Computed values

Zn2InPN4 (space group Pmn21), Cd substituting for In, 1 in 4 by hybrid DFT (HSE06) => substitution energy 2.51 eV
2H-TaSe₂, magnesium-on-tantalum substitution (MgTa), sublattice concentration 1/8 by PET-OMat-S (machine-learned potential) (remark: doubtful: it includes the strain energy of another functional's geometry) => substitution energy 1.32 eV
Ca₃Mg₇Ag₄ (space group C2/m, monoclinic), aluminum-on-magnesium substitution (AlMg) (site 2 of 4), sublattice concentration 1/21 by DFT (PBEsol) => substitution energy -0.05 eV
La₂Pt₃AgGe₄ (space group C222, orthorhombic), zinc-on-germanium substitution (ZnGe) (site 3 of 3), sublattice concentration 1/12 by SevenNet-l3i5 (machine-learned potential) => substitution energy 0.47 eV